YHfNi2 (P4/mmm) | GGA-PBEsol | V/N: 17.1 Å³ per atom
TaAl2 (P6422) | PET-MAD-S 1.6 (machine-learned potential) | V/N: 16.4 Å³ per atom
TiSOCl6 (P-1, no. 2), -3% biaxial strain parallel to (001) | rev-vdW-DF2 | V/N: 23.4 Å³ per atom
AlCoAg14 (Cmmm) | GGA-PBEsol | V/N: 16.2 Å³ per atom
K2CsAsO4 (I-42m, no. 121) | GGA-PBEsol | V/N: 20.0 Å³ per atom
Sn3Ge7Si2 (Cm) | GFN1-xTB (tight binding) | V/N: 25.7 Å³ per atom
IrCo3 (Imm2), +1.6% biaxial strain in the (001) plane | GGA-PBEsol | V/N: 11.7 Å³ per atom
ThRhAs (F-43m) | HSE06 | V/N: 22.5 Å³ per atom